Simulation summary

Sc2CuGeN4 in P-6m2, lattice parameters set to Sc2CuSiN4 values; GGA-PBE; density of electronic states g(E) within roughly 0.2 eV on either side of the Fermi level 0.431 states/eV per atom
HfTi2IrSi4 in Pm, -3% (001) biaxial strain; GGA-PBE; density of electronic states g(E) within roughly 0.2 eV on either side of the Fermi level 0.476 states/eV per atom
rock-salt YBi in Fm-3m; GGA-PBEsol; density of electronic states g(E) within roughly 0.2 eV on either side of the Fermi level 0.153 states/eV per atom; average band velocity magnitude at E_F 7.469 10⁵ m/s; G_Hill 32.53 GPa; VRH Young's modulus 82.59 GPa; elastic constant C11 146.6 GPa; elastic constant C12 16.34 GPa
rock-salt ScN, -1% (001) biaxial strain; GGA-PBE; density of electronic states g(E) within roughly 0.2 eV on either side of the Fermi level 0.025 states/eV per atom; strain energy 3.254 meV/atom; mean biaxial stress (tension positive) -4.641 GPa
VTaSe4 in P-6m2, -2% (0001) biaxial strain; PBE+D3(BJ); density of electronic states g(E) within roughly 0.2 eV on either side of the Fermi level 0.597 states/eV per atom; spin polarization around the Fermi energy -12.90 %; highest spin magnetic moment among all atomic sites 0.880 Bohr magnetons; strain energy 10.52 meV/atom; mean biaxial stress (tension positive) -4.129 GPa
PtPdNi2Ge4 in Pm, +2.4% biaxial strain in the (001) plane, other dimensions held; GGA-PBEsol; density of electronic states g(E) within roughly 0.2 eV on either side of the Fermi level 0.282 states/eV per atom; strain energy 16.75 meV/atom; mean biaxial stress (tension positive) 7.417 GPa
WNbC2 in R-3m; WC; density of electronic states g(E) within roughly 0.2 eV on either side of the Fermi level 0.424 states/eV per atom; average band velocity magnitude at E_F 6.903 10⁵ m/s
AgCuIn4 in I422, -2% (110) biaxial strain; GGA-PBEsol; density of electronic states g(E) within roughly 0.2 eV on either side of the Fermi level 0.361 states/eV per atom; mean biaxial stress (tension positive) -2.278 GPa
ordered W0.5Mo0.5PBr in P-6m2, at 0.5 GPa; rev-vdW-DF2; density of electronic states g(E) within roughly 0.2 eV on either side of the Fermi level 0.973 states/eV per atom
ordered ReSe1.5S0.5, sheet, lattice parameters set to Ta2Se3S values; revPBE; density of electronic states g(E) within roughly 0.2 eV on either side of the Fermi level 0.690 states/eV per atom; spin polarization around the Fermi energy 10.51 %; highest spin magnetic moment among all atomic sites 0.184 Bohr magnetons
CoPd in Pmm2, spin polarization neglected; GGA-PBEsol; density of electronic states g(E) within roughly 0.2 eV on either side of the Fermi level 2.929 states/eV per atom; E − E(FM start) 404.5 meV per Co atom
ordered Sn0.5Si1.5GeC in Pmm2, +2.4% (001) biaxial strain; GGA-PBEsol; density of electronic states g(E) within roughly 0.2 eV on either side of the Fermi level 0.261 states/eV per atom; mean biaxial stress (tension positive) 2.892 GPa
LaTi3Si4 in Pm, -2.4% (010) biaxial strain; revTPSS; density of electronic states g(E) within roughly 0.2 eV on either side of the Fermi level 0.578 states/eV per atom
VMn2Si in Fm-3m; r2SCAN meta-GGA (remark: doubtful); density of electronic states g(E) within roughly 0.2 eV on either side of the Fermi level 0.507 states/eV per atom; average band velocity magnitude at E_F 2.663 10⁵ m/s; spin polarization around the Fermi energy -5.52 %; G_Hill 52.30 GPa; VRH Young's modulus 134.5 GPa; elastic constant C11 120.6 GPa
SiC in Pmma; GGA-PBEsol; density of electronic states g(E) within roughly 0.2 eV on either side of the Fermi level 0.143 states/eV per atom
InSbPAs in Pmm2, +1.5% biaxial strain in the (010) plane; PW91; density of electronic states g(E) within roughly 0.2 eV on either side of the Fermi level 0.260 states/eV per atom
NaHg3 in Pm-3m; r2SCAN meta-GGA; density of electronic states g(E) within roughly 0.2 eV on either side of the Fermi level 0.288 states/eV per atom; average band velocity magnitude at E_F 9.667 10⁵ m/s
NbMoN2 in P-6m2; GGA-PBEsol; density of electronic states g(E) within roughly 0.2 eV on either side of the Fermi level 0.451 states/eV per atom; average band velocity magnitude at E_F 4.859 10⁵ m/s
Co2GeSi in Pmc21, on the lattice of Pd2GeSi; GGA-PBEsol (remark: doubtful); density of electronic states g(E) within roughly 0.2 eV on either side of the Fermi level 0.870 states/eV per atom
K2WCl6 in Fm-3m; r2SCAN meta-GGA; density of electronic states g(E) within roughly 0.2 eV on either side of the Fermi level 1.082 states/eV per atom
LiZn3B in P6/mmm, at 12 GPa; GGA-PBE (remark: doubtful); density of electronic states g(E) within roughly 0.2 eV on either side of the Fermi level 0.220 states/eV per atom
A15 Ta3Ge; r2SCAN meta-GGA; density of electronic states g(E) within roughly 0.2 eV on either side of the Fermi level 1.011 states/eV per atom
CoAg in Cmmm; r2SCAN meta-GGA; density of electronic states g(E) within roughly 0.2 eV on either side of the Fermi level 0.610 states/eV per atom; average band velocity magnitude at E_F 4.803 10⁵ m/s; spin polarization around the Fermi energy -57.99 %; highest spin magnetic moment among all atomic sites 2.076 Bohr magnetons
BiTaC2 in P3m1, lattice parameters set to BiVC2 values; PBE+D3(BJ); density of electronic states g(E) within roughly 0.2 eV on either side of the Fermi level 0.359 states/eV per atom
FeCoMnNi in Pmmm, uniaxial strain ε = +1% along [100]; GGA-PBEsol; density of electronic states g(E) within roughly 0.2 eV on either side of the Fermi level 1.405 states/eV per atom; average band velocity magnitude at E_F 2.517 10⁵ m/s; spin polarization around the Fermi energy 37.71 %; highest spin magnetic moment among all atomic sites 1.648 Bohr magnetons; strain energy 0.688 meV/atom; uniaxial normal stress (compression negative) 2.017 GPa
ordered W0.75Mo0.25 in P2/m, -0.8% (100) biaxial strain; GGA-PBE; density of electronic states g(E) within roughly 0.2 eV on either side of the Fermi level 0.493 states/eV per atom; average band velocity magnitude at E_F 7.298 10⁵ m/s; strain energy 3.319 meV/atom; mean biaxial stress (tension positive) -4.189 GPa
CrMnP2S6 in C2, biaxially strained by +1.5% in the (001) plane, cell otherwise fixed; vdW-DF (remark: doubtful); density of electronic states g(E) within roughly 0.2 eV on either side of the Fermi level 0.456 states/eV per atom; spin polarization around the Fermi energy 47.89 %
ordered NbAs0.25P0.75 in C2; r2SCAN meta-GGA (remark: doubtful); density of electronic states g(E) within roughly 0.2 eV on either side of the Fermi level 0.108 states/eV per atom
rock-salt NbC in Fm-3m, on the lattice of NbN; DFT-LDA; density of electronic states g(E) within roughly 0.2 eV on either side of the Fermi level 0.350 states/eV per atom; average band velocity magnitude at E_F 8.325 10⁵ m/s
HfGa8 in I4/mmm; GGA-PBE; density of electronic states g(E) within roughly 0.2 eV on either side of the Fermi level 0.508 states/eV per atom
NaCl-type LaAs; revPBE (remark: doubtful); density of electronic states g(E) within roughly 0.2 eV on either side of the Fermi level 0.079 states/eV per atom
TiNbC in P3m1, -1% (0001) biaxial strain; r2SCAN meta-GGA; density of electronic states g(E) within roughly 0.2 eV on either side of the Fermi level 0.928 states/eV per atom; average band velocity magnitude at E_F 2.705 10⁵ m/s